Simulation summary

crystal, space group, case, method, remark, result
W₂O₃(PO₄)₂, No. 62, at 600 K, DFT-r2SCAN, -, wavenumber below which vibrational modes carry 50% of the heat current 60 1/cm; wavenumber below which vibrational modes carry 90% of the heat current 380 1/cm
CaGa₂Te₄, No. 66, at 600 K, r2SCAN+rVV10, -, κL 0.77 W/m-K; kL (no isotope scattering) 0.77 W/m-K; κL at 100 nm grain size 0.64 W/m-K; lattice thermal diffusivity 0.58 mm²/s; heat capacity at constant volume (Cv) 1.32 MJ/(m³ K); specific-heat-weighted anharmonic phonon linewidth in percent of frequency 5.9
BaSeS, No. 63, -, r2SCAN+rVV10 and r2SCAN, -, mean longitudinal optical phonon energy 22 meV
KSr(CO₃)F, No. 187, -, DFT-r2SCAN, signs depend on the cell's orientation, electronic contribution to the Pockels coefficient r22 -1.40 pm/V
BaMnAsO₆, No. 149, at 600 K, r2SCAN+U, -, median free path of the heat carriers 8.0 nm; median group velocity of heat-carrying phonons 2.7 km s⁻¹; median lifetime of the phonons responsible for heat conduction 3.5 ps
farringtonite (Mg₃(PO₄)₂), -, -, DFT-r2SCAN, -, phonon free energy Fph(50 K) 93 meV per atom; phonon free energy Fph(100 K) 93 meV per atom; phonon free energy Fph(200 K) 87 meV per atom; phonon free energy Fph(298 K) 75 meV per atom; phonon free energy Fph(600 K) 8 meV per atom; phonon free energy Fph(1000 K) -133 meV per atom
HoIrSi₃, No. 107, mobile electrons, DFT-HSE06, -, thermopower at 900 K for a doping level of 1e+18 cm⁻³ 4 uV/K; thermopower at 900 K for a doping level of 1e+19 cm⁻³ 4 uV/K; thermopower at 900 K for a doping level of 1e+20 cm⁻³ 4 uV/K; thermopower at 900 K for a doping level of 1e+21 cm⁻³ 4 uV/K
BaGd₂Te₄, No. 62, at 600 K, r2SCAN+rVV10, -, cutoff frequency for 50% of the phonon heat transport in 100 nm grains 34 1/cm; cutoff frequency for 90% of the phonon heat transport in 100 nm grains 86 1/cm